{"compound": "LaIr2GeP", "space_group": "#67", "system": "Pb at the Ge position (Pb_Ge), site fraction 1/6", "method": "GGA-PBEsol", "substitutional energy [eV]": 1.96}
{"compound": "ordered Hf0.25Zr0.75C", "space_group": "#166", "system": "N at the C position (N_C) (next to 6 Zr), site fraction 1/16", "method": "mBEEF", "substitutional energy [eV]": -2.27}
{"compound": "SrLa2InN", "space_group": "#10", "system": "Fe at the In position (Fe_In), site fraction 1/6", "method": "MACE-MPA-0 (machine-learned potential)", "substitutional energy [eV]": 3.00}
{"compound": "cubic barium disilicide", "system": "Cs at the Ba position (Cs_Ba), site fraction 1/16", "method": "r2SCAN+D3(BJ)-ATM", "remark": "doubtful", "substitutional energy [eV]": 2.25}
{"compound": "Cd2Hg2Se3Te", "space_group": "#156", "system": "Sb at the Se position (Sb_Se) (next to 1 Cd and 3 Hg), site fraction 1/12", "method": "r2SCAN+SOC", "remark": "doubtful: it includes the strain energy of another functional's geometry", "substitutional energy [eV]": 1.43}
{"compound": "NbW3", "space_group": "#131", "system": "Ti at the Nb position (Ti_Nb), site fraction 1/8", "method": "MACE-MPA-0 (machine-learned potential)", "substitutional energy [eV]": -0.22}
{"compound": "Zr2TiCN2", "space_group": "#156", "system": "Hf at the Zr position (Hf_Zr) (next to 3 C and 3 N), site fraction 1/8", "method": "PET-OMat-S (machine-learned potential)", "substitutional energy [eV]": -0.12}
{"compound": "Zr6Sn2O", "space_group": "#128", "system": "Hf at the Zr position (Hf_Zr) (13-fold site), site fraction 1/24", "method": "HSE", "substitutional energy [eV]": 0.34}
{"compound": "SC16 gallium arsenide", "system": "W at the Ga position (W_Ga), site fraction 1/16", "method": "SevenNet-0 (machine-learned potential)", "substitutional energy [eV]": 1.92}
{"compound": "Pb8Sn2Se5Te5", "space_group": "P1", "system": "S substituting for Te (site 2 of 5), 1 in 10", "method": "LDA", "remark": "doubtful: it includes the strain energy of another functional's geometry", "substitutional energy [eV]": -0.23}
{"compound": "PbCd4S3Se2", "space_group": "#12", "system": "Mn at the Cd position (Mn_Cd) (next to 3 S and 3 Se), site fraction 1/12", "method": "HSE", "substitutional energy [eV]": -0.76}
{"compound": "ZrTiSn", "space_group": "#129", "system": "Ta at the Zr position (Ta_Zr), site fraction 1/8", "method": "HSE", "substitutional energy [eV]": 1.44}